DFT results

Ni3GeSi2, (001) film, about 8 Å thick ({101} on the underlying tetragonal axes) by r2SCAN -> DOS within ~0.2 eV of E_F 0.439 states/eV per atom